formula, system, functional, remark, result
α-cristobalite SiO₂(101) with single silanols (one OH per surface Si) at 4.9 per nm², "reaction O-SiH2(NEt2)* + H → O-SiH(NEt2)* + H2 (hydrogen abstraction by a radical; following O-H* + SiH2(NEt2)2 → O-SiH2(NEt2)* + HNEt2; the grafted Si is bonded to one O of the surface), cell cross-section 1.63 nm² parallel to the surface", HSE06-D3(BJ)//r2SCAN+rVV10, not checked against measurements; no saddle was found, overall energy barrier including desorption (largest rise from any state to a later one) 0.07 eV
H ingress at the Si-terminated (111) face of TiSi₂ (C54), "axes a < b < c, the most weakly bound atom of an adsorbed layer of 10.3 H atoms/nm² (7 per cell), with the others left on the surface, from its most stable site on the surface to that up to 2.15 Å deep", rev-vdW-DF2, "not checked against measurements; the clean surface is partly reconstructed; the shallow and deep sites lie at nearly one depth; the layer reconstructs the surface, and other reconstructions may be lower", "effective barrier for the overall process, ZPE not included 1.08 eV; ΔE_ZPE (transition state minus initial state) -0.01 eV; frequency prefactor evaluated at 300 °C 9.1e+12 s⁻¹"